First-principles data

Formula	Case	Theory	Remark	Energy relative to the polar Pca21 phase [meV per formula unit]
gallium–scandium co-doped tetragonal Hf₀.₅Zr₀.₅O₂ (P42/nmc), on 3.12% and 3.12% of cation sites respectively, with 1.56% of O sites vacant as compensation	stress-free, one quasi-random Hf15Zr15GaScO63 cell	LDA	the same calculation in r2SCAN+rVV10 missed its lab check	9.0